Pt2ZnIn [#139] | r2SCAN | Re εr at 633 nm wavelength: -3.6 | imaginary dielectric function ε2(633 nm): 8.9
TiPtAu [#129] | r2SCAN | Re εr at 633 nm wavelength: 17 | imaginary dielectric function ε2(633 nm): 23
Ba2Rh3AuSn4 [#115] | r2SCAN | Re εr at 633 nm wavelength: -8.1 | imaginary dielectric function ε2(633 nm): 14
Ca3RhZn3 [#12] | r2SCAN | Re εr at 633 nm wavelength: -8.0 | imaginary dielectric function ε2(633 nm): 12
BaMg2PtGa [#123] | r2SCAN | Re εr at 633 nm wavelength: 9.7 | imaginary dielectric function ε2(633 nm): 17
Cs2Au3H6 [#12] | r2SCAN | Re εr at 633 nm wavelength: 3.4 | imaginary dielectric function ε2(633 nm): 1.0
YW2Si2 [#139] | r2SCAN | Re εr at 633 nm wavelength: 7.8 | imaginary dielectric function ε2(633 nm): 19
BaCuIn [#62] | r2SCAN | Re εr at 633 nm wavelength: -2.0 | imaginary dielectric function ε2(633 nm): 18
Ca2Zn2I [P63/mmc] | r2SCAN+rVV10 | Re εr at 633 nm wavelength: 0.85 | imaginary dielectric function ε2(633 nm): 6.2
BaCa3Pt [#221] | r2SCAN | Re εr at 633 nm wavelength: -4.1 | imaginary dielectric function ε2(633 nm): 9.9
CaHfTiIr2 [I-4m2] | r2SCAN | Re εr at 633 nm wavelength: 3.6 | imaginary dielectric function ε2(633 nm): 16
Zr3NiBi [#11] | r2SCAN | Re εr at 633 nm wavelength: 3.7 | imaginary dielectric function ε2(633 nm): 17
VMo2Ir3 [#47] | r2SCAN | Re εr at 633 nm wavelength: 5.8 | imaginary dielectric function ε2(633 nm): 35
ScPd5Au2 [#55] | r2SCAN | Re εr at 633 nm wavelength: -5.1 | imaginary dielectric function ε2(633 nm): 22
YAsSe [#129] | r2SCAN | Re εr at 633 nm wavelength: -0.79 | imaginary dielectric function ε2(633 nm): 4.5
La5PtAg4 [#123] | r2SCAN | Re εr at 633 nm wavelength: -0.91 | imaginary dielectric function ε2(633 nm): 12
Sr4LaIn5 [P4/mmm] | r2SCAN | Re εr at 633 nm wavelength: -9.4 | imaginary dielectric function ε2(633 nm): 16
In5Te6 [#12] | r2SCAN+rVV10 | Re εr at 633 nm wavelength: 11 | imaginary dielectric function ε2(633 nm): 8.5
RuPd3In4 [#123] | r2SCAN | Re εr at 633 nm wavelength: -6.1 | imaginary dielectric function ε2(633 nm): 11
Ti2Co2RhIrSi2 [#115] | r2SCAN | Re εr at 633 nm wavelength: 20 | imaginary dielectric function ε2(633 nm): 15
Sc4AsSe3 [#65] | r2SCAN | Re εr at 633 nm wavelength: 0.41 | imaginary dielectric function ε2(633 nm): 2.6
NaTa2Te4 [#12] | r2SCAN+rVV10 | Re εr at 633 nm wavelength: 8.5 | imaginary dielectric function ε2(633 nm): 7.0
YCu2Au4 [#139] | r2SCAN | Re εr at 633 nm wavelength: -9.6 | imaginary dielectric function ε2(633 nm): 14
CrNiRhIr [#25] | r2SCAN | Re εr at 633 nm wavelength: -11 | imaginary dielectric function ε2(633 nm): 39